First-principles data

[r2SCAN+U and HSE06] Mo2CrTlO8 (space group Pnma, #62): electronic dielectric constant = 3.87, ionic permittivity = 6.45, refractive index n = 1.97, linear birefringence = 0.064, reflectivity below the band gap = 0.106, high-frequency polarizability α∞ = 21.8 Å³ per formula unit
[r2SCAN] Be2TeS (space group I-42d): electronic dielectric constant = 6.17, ionic permittivity = 1.88, refractive index n = 2.48, linear birefringence = 0.007, reflectivity below the band gap = 0.181, high-frequency polarizability α∞ = 11.0 Å³ per formula unit
[r2SCAN] MgCuYSe3 (space group P21/m, #11): electronic dielectric constant = 7.73, ionic permittivity = 9.96, refractive index n = 2.78, linear birefringence = 0.281, reflectivity below the band gap = 0.222, high-frequency polarizability α∞ = 21.3 Å³ per formula unit
[r2SCAN and HSE06] Ca4GdO(BO3)3 (space group Cm): electronic dielectric constant = 2.92, ionic permittivity = 7.43, refractive index n = 1.71, linear birefringence = 0.034, reflectivity below the band gap = 0.069, high-frequency polarizability α∞ = 21.0 Å³ per formula unit; vs measured: size of the birefringence = 0.035 (single crystal, at 532 nm)